DFT results

6H-SiC [P63mc] (+1.6% biaxial strain in the (0001) plane) was studied in PET-OMAD-S (machine-learned potential), where its energy relative to the unstrained cell equals 9.083 meV/atom and its mean in-plane stress, positive in tension equals 8.543 GPa. Within PET-OMat-S (machine-learned potential), Si3Ge2Sn [P3m1] (+2.4% equibiaxial strain in (0001)) is found to have an energy relative to the unstrained cell of 11.96 meV/atom and a mean in-plane stress, positive in tension of 3.170 GPa. In7GaP4As4 [Pmm2] (+1.6% equibiaxial strain in (001)) was studied in PET-MAD-S 1.6 (machine-learned potential), where its energy relative to the unstrained cell equals 3.284 meV/atom and its mean in-plane stress, positive in tension equals 1.237 GPa. Within PET-OMat-S (machine-learned potential), BaCd2P2 [P-3m1] (+1.6% equibiaxial strain in (0001)) is found to have an energy relative to the unstrained cell of 4.039 meV/atom and a mean in-plane stress, positive in tension of 1.464 GPa. SnPb2SeTe2 [P-3m1] (+1.2% uniaxial strain along [11-20]) was studied in DFT-PBEsol, where its energy relative to the unstrained cell equals 0.731 meV/atom and its uniaxial stress, positive in tension equals 0.638 GPa. An isolated sheet of thallium bromide (TlBr) (in-plane strain: +3.2%, biaxial) was studied in DFT (LDA), where its energy relative to the unstrained cell equals 9.717 meV/atom and its mean in-plane stress, positive in tension equals 0.931 N/m. ordered Mg0.25Zn0.75S [P-43m] (-1% equibiaxial strain in (111)) was studied in DFT-PBE, where its energy relative to the unstrained cell equals 2.120 meV/atom and its mean in-plane stress, positive in tension equals -1.341 GPa. Within SevenNet-l3i5 (machine-learned potential), GdPtHgCd [F-43m] (under uniaxial strain of +2.4% in the [111] direction, other dimensions fixed) is found to have an energy relative to the unstrained cell of 3.218 meV/atom and a uniaxial stress, positive in tension of 1.823 GPa.